DFT results

We ran PBEsol on rhombohedral Y₂Ru₃Cu (R-3m) (+1.2% biaxial strain in the (0001) plane) and found that its density of states within about 0.2 eV of the Fermi energy is 1.087 states/eV per atom, its total energy per atom referenced to zero strain is 4.740 meV atom⁻¹ and its half-trace of the in-plane stress tensor (compression negative) is 3.580 GPa. We ran r2SCAN-L on monoclinic Cu₃Ag₃Sn₂Bi₂ (Pm) (remark: doubtful) and found that its density of states within about 0.2 eV of the Fermi energy is 0.399 states/eV per atom. When alpha-Ti (P63/mmc) (+0.5% biaxial strain in the (11-20) plane) is calculated with r2SCAN, the density of states within about 0.2 eV of the Fermi energy is 0.949 states/eV per atom, the average Fermi velocity is 2.944 10⁵ m/s, the total energy per atom referenced to zero strain is 0.187 meV atom⁻¹ and the half-trace of the in-plane stress tensor (compression negative) is 0.978 GPa. We ran PBEsol on orthorhombic palladium monogermanide (-3.6% biaxial strain in the (001) plane, other dimensions held) and found that its density of states within about 0.2 eV of the Fermi energy is 0.238 states/eV per atom, its total energy per atom referenced to zero strain is 46.62 meV atom⁻¹ and its half-trace of the in-plane stress tensor (compression negative) is -14.24 GPa.